Simulation summary

We ran r2SCAN+rVV10 on a freestanding (100)-oriented ZrO2 thin film 2 cation layers thick, cut from the ferroelectric orthorhombic Pca2_1 phase (polar axis c, with 2 × (O replaced by 2 F) on each face per 26 Å² cell) (remark: not checked against measurements; rough, as the bare film leaves this phase) and found that its reaction energy ΔE_r of the pristine film with HF, releasing H2O, per O replaced by 2 F (negative if favourable) is -2.146 eV.

When a free-standing (011) film of 8 cation layers cut from polar orthorhombic (Pca21) HfO2 (polar axis c, with 1 × (O²⁻ added on the positive face and O²⁻ taken off on the negative face) per 37 Å² cell) is calculated with LDA on r2SCAN+rVV10 geometries (remark: not checked against measurements; includes the effect of the field from its faces' net charge; it may have no barrier to the lower form; rough, as the bare film leaves this phase; only metastable), the ΔE per added surface charge pair vs. the bare slab (ΔE < 0 is favorable) is 1.840 eV.

When a freestanding (001)-oriented Hf0.5Zr0.5O2 thin film 2 cation layers thick, cut from the ferroelectric orthorhombic Pca2_1 phase (polar axis c, Hf and Zr in alternate planes, with 1 × (F⁻ added on the positive face and O replaced by F on the negative face) per 26 Å² cell) is calculated with LDA on r2SCAN+rVV10 geometries (remark: not checked against measurements; it may have no barrier to the lower form; rough, as the bare film leaves this phase; only metastable), the ΔE_rxn per surface charge pair for bare slab + HF → modified slab + H2O is -1.830 eV.